Simulation summary

PBEsol run on monoclinic Ba2Cu2O3 (barium copper oxide) [C2/m, #12], (100) facet, 6.5 Å thick film finished: VBM depth below vacuum = 3.42 eV
r²SCAN+SOC run on tetragonal Cs2GeCl5Br [I4mm, #107] (remark: doubtful: it includes the strain energy of another functional's geometry) finished: E_f = -1.62 eV/atom
r²SCAN run on orthorhombic intermetallic Sc5Rh6Ga [Immm, #71], (001) facet, 13.3 Å thick film finished: work function φ = 4.04 eV
HSEsol run on LaRhNiAl2 [P4/nmm], (100) surface, 4.3 Å film finished: work function φ = 2.62 eV
r²SCAN run on orthorhombic intermetallic Cr3Fe2Al6 [Immm, #71] (remark: doubtful: it includes the strain energy of another functional's geometry) finished: excess enthalpy over a mechanical mixture of Immm Fe5Al6 and Immm Cr5Al6 = 1.293 meV per atom
r²SCAN+D3(BJ) run on tetragonal intermetallic VPd5Au2 [I4/mmm, #139], neutral hydrogen interstitial defect (H_i), 32-atom supercell, referenced to the pure elements (remark: doubtful: it includes the strain energy of another functional's geometry) finished: E_f = -0.41 eV
PBEsol run on monoclinic intermetallic Fe2Co5Ni2Pd3 [C2/m, #12] finished: N(E) within ~0.4 eV of EF = 0.979 states/eV per atom, spin polarization near EF = -63.29 %, largest on-site spin moment = 2.892 Bohr magnetons, excess enthalpy over a mechanical mixture of C2/m Fe2Co5Ni5 and C2/m Fe2Co5Pd5 = 8.708 meV per atom
PBEsol run on Ca2Pd6As3 [P-62m], (10-10) surface, 6.3 Å film finished: surface energy per unit area = 1.04 J m-2